First-principles data

Compound, Case, Functional, Remark, QB(Mg) [e], Bader region volume of the Mg atom [Å3], Magnetic moment on Mg [μ_B], dNN of Mg [Å]
Mg atom occupying an Zr site in amorphous Ru50Zr50, averaged over the different sites, DFT-r2SCAN, a learned potential made the glass, 1.55, 6.0, 0, 2.69